Calculated properties

When a sheet of AlGa5Te5Se is calculated with PBE, the a-axis lattice constant is 4.092 Å, the lattice parameter b is 11.97 Å, the mean NN distance is 2.558 Å, the thickness between the outermost atoms is 5.347 Å and the mean Al–neighbor distance (4 nearest neighbors) is 2.575 Å. When monoclinic RbSnCl3 (P2_1/m) is calculated with PBEsol, the mean Sn–neighbor distance (3 nearest neighbors) is 2.527 Å. When S replacing N (S_N) (next to 3 V and 3 Zr) in trigonal ZrV2CN2 (P3m1) (12.5% S doping) is calculated with optB88-vdW, the density of states within about 0.4 eV of the Fermi energy is 0.486 states/eV per atom. We ran r2SCAN on orthorhombic Ni6CuIn2Au3 (Pmm2) and found that its computed energy gap is 0.00 eV.